Simulation summary

| Crystal | Space group | Case | Method | Remark | Result |
|---|---|---|---|---|---|
| YCI | - | sheet, biaxial in-plane strain ε = -1.2% | revPBE | - | near-Fermi-level density of states (DOS, window half-width ≈ 0.2 eV) 0.298 states/eV per atom |
| Co3NiSi8 | Cmmm | - | PW91 | - | atomic volume 13.1 Å^3/atom |
| NaLiTa2O6 | Fm-3m | pressure: 2.5 GPa | DFT-PBEsol | - | atomic volume 12.1 Å^3/atom |
| ZrTiGe2Si2 | F222 | - | DFT-PBEsol | - | near-Fermi-level density of states (DOS, window half-width ≈ 0.2 eV) 0.367 states/eV per atom |
| MgZnSiO4 | I212121 | +0.5% axial strain in the [010] direction | MACE-MPA-0 (machine-learned potential) | - | strain energy E_s 0.054 meV per atom; uniaxial stress σ (positive in tension) 0.294 GPa |
| LuWAs3 | R-3c | - | DFT (LDA) | doubtful: it includes the strain energy of another functional's geometry | enthalpy of formation -0.18 eV per atom |
| YAu2P2 | I4/mmm | - | DFT-PBE | - | atomic volume 18.9 Å^3/atom |
| SrAg2ZrSn2 | R3m | (0001) biaxial strain, ε = +0.8% | MACE-MPA-0 (machine-learned potential) | - | strain energy E_s 1.002 meV per atom; direction-averaged in-plane stress σ_ip (positive for tension) 0.765 GPa |
| SnGeBi4Te8 | - | sheet, +1.5% uniaxial strain in its plane, at right angles to a shortest lattice vector | rev-vdW-DF2 | - | ionization potential (IP) 5.07 eV |
| WC-type HfN | - | pressure: 5 GPa | DFT-r2SCAN | doubtful | mean Fermi speed 3.525 10⁵ m/s |
| TiTaAl6 | P4/mmm | +0.5% biaxial strain in the (001) plane | PET-MAD-S 1.6 (machine-learned potential) | - | strain energy E_s 0.681 meV per atom; direction-averaged in-plane stress σ_ip (positive for tension) 1.369 GPa |
| RhPb | P63/mmc | at the lattice parameters of RhSn | DFT-PBEsol | - | DOS at E_F 0.371 states/eV per atom; mean Fermi speed 7.598 10⁵ m/s |